First-principles data

Q: What does WC give for BaSrZrMnO₆ in F-43m (remark: not the ground state)?
A: The largest spin moment on one atom is 2.509 μB.

Q: What does rSCAN give for RhSn₂ in I4/mcm?
A: The density of states within about 0.4 eV of the Fermi level is 0.355 states/eV per atom.

Task: estimate the vdW-DF3-opt1 result for LaScHfPt₂ in I-4m2.
Answer: formation energy -0.99 eV/atom

Task: estimate the vdW-DF3-opt1 result for CrIr in P4/mmm.
Answer: density of states within about 0.2 eV of the Fermi level 0.942 states/eV per atom and mean Fermi velocity 4.242 10⁵ m/s

Q: What does r²SCAN give for Ag3AuSn4Sb4 in Pc (remark: doubtful)?
A: The density of states within about 0.4 eV of the Fermi level is 0.364 states/eV per atom.

Task: estimate the HSE06 result for a neutral Ta-on-Zn antisite defect (next to 12 Zn) in TaZn₇ in Fm-3m (32-atom host supercell).
Answer: density of states within about 0.4 eV of the Fermi level 0.208 states/eV per atom

Q: What does PBEsol give for the (110) surface of Ti4RhAg in P4/mmm (8.5 Å film)?
A: The surface energy is 2.18 J/m2.

Q: What does SCAN give for a neutral vacancy on the Rh sublattice in a sheet of RhGaSe₃ (20-atom host supercell) (remark: doubtful: the cell, or its vacuum, may be too small for this result)?
A: The net spin moment of the cell is 1 μB and the largest spin moment on one atom is 0.245 μB.

Task: estimate the MS0 result for Rb₂PdO₂ in Immm.
Answer: hole mass (harmonic mean over directions) 1.757 m_e

Q: What does PBEsol give for Sc₂ZrN₂ in R-3m?
A: The density of states within about 0.4 eV of the Fermi level is 0.537 states/eV per atom.

Q: What does r²SCAN give for Te incorporated on the Sb sublattice in RbGaSbH in P3m1 (1 out of 9)?
A: The lattice constant a is 4.451 Å, the lattice constant c is 6.216 Å, the mean distance from the doped site to its 3 nearest neighbours is 2.796 Å and the change in volume per atom is 1.199 %.

Q: What does HSE06 give for the (100) surface of silver metagermanate (Ag₂GeO₃) in Cmc2₁ (t_film = 4.8 Å)?
A: The electron affinity is 3.78 eV.